Computed values

Within DFT-r2SCAN, monoclinic CsLi2Cl2I [P21/m] is found to have a static dielectric constant of 6.0. Within DFT-r2SCAN, tetragonal MgY2GeN4 [I-42m] is found to have a static dielectric constant of 11.6.